Calculated properties

4H-SiC in P63mc, Au on Si's site, in its lowest form at each charge
functional: r2SCAN meta-GGA
remark: not checked against measurements
lowest principal value of the elastic dipole (positive if it expands the crystal) (charge 0): 12.5 eV
middle principal value of the elastic dipole (positive if it expands the crystal) (charge 0): 12.5 eV
highest principal value of the elastic dipole (positive if it expands the crystal) (charge 0): 13.2 eV

the gas-phase dissociative electron attachment e⁻ + CoF(NH2) → Co(NH2) + F⁻
functional: B2GP-PLYP-D3(BJ)//ωB97X-D3(BJ)
remark: not checked against measurements
thermochemical threshold energy at 0 K: 2.29 eV

isolated Mo adatom on Ir(110)
functional: transition-state theory on PBEsol
remark: the same calculation in r2SCAN+rVV10 missed its lab check on barriers
rate per path of hopping in the second easiest direction (25 °C): 8.6e-21 s⁻¹
rate per path of hopping in the second easiest direction (100 °C): 2.6e-14 s⁻¹
rate per path of hopping in the second easiest direction (250 °C): 6.6e-07 s⁻¹
rate per path of hopping in the second easiest direction (400 °C): 0.0082 s⁻¹

α-cristobalite SiO₂(101) surface with 4.9 single silanols/nm², etch step (*O)3SiF + HF(g) + iPrOH(g) → (*O)2SiF2 + *OH + CH3(CH(CH3)(OH))(g) (HF breaking the Si-O back bond, with iPrOH as the proton's relay), supercell cross-section 1.63 nm²
functional: HSE06-D3(BJ)//r2SCAN+rVV10
lowest unoccupied level of the slab (after the step, with any gaseous product gone, relative to vacuum): -1.54 eV

porous carbon-doped oxide (SiCOH) with a methyl-to-silicon ratio of 2:3 (Si₂₇C₁₈O₄₅H₅₄ supercell), one HCl molecule, lowest-energy site in one cell, centered 3.08 Å from the nearest atom of the pristine glass, shortest contact H–O 1.89 Å
functional: r2SCAN+rVV10
remark: not checked against measurements; the glass is a bond-switching model
solution energy (from the free gas, negative if bound): -0.42 eV
zero-point correction to the solution energy: 0.05 eV

missing O atom near the interface of a SiO₂ film on Si(110), 5.5 Å into the a-SiO₂ layer from interface 2, bonded to 2 Si, EF at EV(Si), reference: O₂ molecules
functional: HSE06 hybrid DFT
remark: one site in one model; not checked against measurements
formation energy (charge +1): 7.47 eV
formation energy (charge 0): 6.03 eV

vacancy-compensated Sr-doped Hf₀.₅Zr₀.₅O₂ (monoclinic, P21/c) with 3.12% Sr on cation sites and 1.56% vacancies on O sites, epitaxially strained to the (001) plane of the polar phase at +1% biaxial strain, in its own lowest-energy orientation, single Zr₁₆Hf₁₅SrO₆₃ SQS
functional: GGA-PBEsol
remark: not checked against measurements
mean static permittivity (at fixed strain): 20.3
static permittivity normal to the film (at fixed strain, with its long axis along the film's normal and its twofold axis in the film's plane): 16.9
mean optical permittivity: 5.10
lowest principal static permittivity (at fixed strain): 16.6
middle principal static permittivity (at fixed strain): 22.0
highest principal static permittivity (at fixed strain): 22.3

the gas-phase dissociative electron attachment e⁻ + ZrCl(OMe) → Zr(OMe) + Cl⁻
functional: ωB97M-V//ωB97X-D3(BJ)
remark: not checked against measurements; a ground state's spin is unsure
thermochemical threshold energy at 0 K: 1.49 eV

gas-phase dissociative electron attachment e⁻ + Se(vinyl)2 → Se(vinyl) + C2H3⁻
functional: r2SCAN-D4//ωB97X-D3(BJ)
remark: not checked against measurements
thermochemical threshold energy at 0 K: 2.37 eV

reaction Ti(CH3CH(CH2)O)(CH3CH(CH3)O)* → Ti(CH3CH(CH3)O)* + CH3CH(CH2)O* on Si/Ti-terminated C54-TiSi2(131) (axes a < b < c)
functional: harmonic transition-state theory on r2SCAN+rVV10//rev-vdW-DF2
remark: the same calculation in rev-vdW-DF2 missed its lab check on barriers; the barrier may be too low, as DFT didn't follow the whole path
log10 of the forward rate constant in s⁻¹ (200 °C): -5.8
log10 of the forward rate constant in s⁻¹ (300 °C): -2.5
log10 of the forward rate constant in s⁻¹ (400 °C): -0.2
log10 of the backward rate constant in s⁻¹ (300 °C, per site at unit coverages): 5.6

the gas-phase dissociation MoO(NMe2)2⁻ → Mo(NMe2)2⁻ + O
functional: ωB97M-V//ωB97X-D3(BJ)
remark: not checked against measurements
dissociation energy at 0 K: 6.86 eV

H interstitial in amorphous In-Ga-Zn-O (In:Ga:Zn = 2:2:1), 168-atom supercell, sample 3
functional: r2SCAN meta-GGA
remark: a learned potential made the glass; not checked against measurements; the RPA puts such levels lower in energy
transition level below conduction band (+1/-1, between each charge's most stable site, counting only the hydride at -1): -1.15 eV
transition level below conduction band (+1/-1, between each charge's most stable site): -0.64 eV

ferroelectric lithium metatantalate in R3c, La-for-Ta substitution (La_Ta)
functional: r2SCAN meta-GGA
distance from the La atom to its nearest neighbour, O (charge +4): 2.22 Å
displacement of the La atom from the lattice site (charge +4): 0.44 Å
distance from the La atom to its nearest neighbour, O (charge +2): 2.19 Å
displacement of the La atom from the lattice site (charge +2): 0.37 Å
distance from the La atom to its nearest neighbour, O (charge -1): 2.22 Å
displacement of the La atom from the lattice site (charge -1): 0.25 Å

CH₃C(CH)NH₂(a) → CH₃C(C)NH₂(a) + H(a) on the Rh(111) facet
functional: harmonic transition-state theory on rev-vdW-DF2
remark: this method missed its lab check on barriers
log10 of the forward rate constant in s⁻¹ (200 °C): 9.9
log10 of the forward rate constant in s⁻¹ (300 °C): 10.4
log10 of the forward rate constant in s⁻¹ (400 °C): 10.9
log10 of the backward rate constant in s⁻¹ (300 °C, per site at unit coverages): 8.1

OsSi (osmium monosilicide) in Pm-3m, off-center Cl on Os's site
functional: GGA-PBEsol
remark: not checked against measurements
formation energy relative to that of Cl's most stable site (extreme Os-rich limit, where a native defect costs no energy): 2.61 eV
formation energy relative to that of Cl's most stable site (extreme Si-rich limit, where a native defect costs no energy): 0.00 eV
formation energy relative to that of Cl's most stable site (chemical potentials midway between their two extremes): 0.32 eV

B33 HfNi in Cmcm, r²SCAN meta-GGA geometry, axes labelled b, c, a from longest to shortest
functional: PBEsol + Boltzmann transport with a constant mean free path
remark: the same calculation in r2SCAN missed its lab check; a component's sign depends on the scattering that is assumed
ordinary weak-field Hall coefficient at 295 K (negative if electron-like) (field along a): -0.541 ×10⁻¹⁰ m³/C
ordinary weak-field Hall coefficient at 295 K (negative if electron-like) (field along b): 0.566 ×10⁻¹⁰ m³/C
ordinary weak-field Hall coefficient at 295 K (negative if electron-like) (field along c): -1.20 ×10⁻¹⁰ m³/C
ordinary weak-field Hall coefficient at 295 K (negative if electron-like) (averaged over directions): -0.390 ×10⁻¹⁰ m³/C

β-Si₃N₄(0001) with 6.0 surface NH₂ and 6.0 surface NH species per square nanometre, reaction N-H* + Ru(EtCp)(dmpd) → N-Ru(EtCp)* + Hdmpd (first ligand exchange; dmpd = 2,4-dimethylpentadienyl), periodic surface cell, 1.50 nm²
functional: ωB97M-V//r2SCAN+rVV10
remark: r2SCAN+rVV10 missed its lab check on barriers
activation barrier (from the adsorbed state): 2.12 eV
transition-state energy (relative to the separated reactants): 1.32 eV
reverse barrier (from the adsorbed products): 0.64 eV
overall barrier (largest rise from any state to a later one, desorption included): 2.12 eV

polar orthorhombic (Pca21) Hf₀.₅Zr₀.₅O₂ with Mg on 3.12% of the cation sites and compensating vacancies on 1.56% of the O sites, Zr₁₆Hf₁₅MgO₆₃ SQS (one configuration), (111) film strained biaxially by 0%, collective polarization reversal with role reversal of polar and spacer layers
functional: GGA-PBEsol
remark: the same calculation in r2SCAN+rVV10 missed its lab check; real films switch at far lower fields
intrinsic coercive field from the path's steepest slope (forward): 11.5 MV/cm
intrinsic coercive field from the path's steepest slope (backward): 10.1 MV/cm

InP (indium monophosphide), Ir-for-In substitution (Ir_In), N↑ − N↓ equivalent to 1 μB at q = +1 and 2 μB at q = 0
functional: DD-r2SCAN
remark: the spin is unsure; such values missed their lab check
emission width at 0 K (electron capture at charge +1): 0.13 eV
emission width at 0 K (hole capture at charge 0): 0.13 eV

a-HfO₂ with an OH site density of 6.7 sites/nm², reaction [C4H9O3P]H* + MoCl5 → [C4H9O3P]MoCl4* + HCl at a full inhibitor layer of butylphosphonic acid (bound by BuPO3H2 + OH* → PC4H10O3* + H2O; 3.3 per nm²), less one molecule per cell,, simulation cell cross-section 1.19 nm²
functional: r2SCAN+rVV10
remark: not checked against measurements; from a constrained structure, not a true saddle; one patch of a glass that a learned potential made; the true top may be higher
transition-state energy (relative to the separated reactants): 0.38 eV
activation barrier (from the adsorbed state): 1.81 eV

gas-phase dissociative electron attachment e⁻ + SbEt3 → SbEt2⁻ + C2H5
functional: ωB97M-V//ωB97X-D3(BJ)
remark: not checked against measurements
thermochemical threshold energy at 0 K: 1.39 eV

gas-phase reaction SiClF3 → SiF3 + Cl
functional: ωB97M-V//PBE0-D3(BJ) in PySCF
reaction enthalpy at 298 K: 498.0 kJ/mol

interstitial H at the Σ11 (113)[1-10] symmetric tilt grain boundary in fluorite CoSi2, boundary loaded with 1.07 solute atoms per nm²
functional: r2SCAN meta-GGA
shortest H-Co distance: 1.52 Å
shortest H-Si distance: 1.78 Å
expansion normal to the boundary, relative to the clean one: 0.02 Å

Pt₂Si (diplatinum silicide) in I4/mmm, Cl-for-Si substitution (Cl_Si)
functional: GGA-PBEsol
remark: not checked against measurements
formation energy relative to that of Cl's most stable site (extreme Pt-rich limit, where a native defect costs no energy): 0.00 eV
formation energy relative to that of Cl's most stable site (extreme Si-rich limit, where a native defect costs no energy): 3.58 eV
formation energy relative to that of Cl's most stable site (chemical potentials midway between their two extremes): 1.27 eV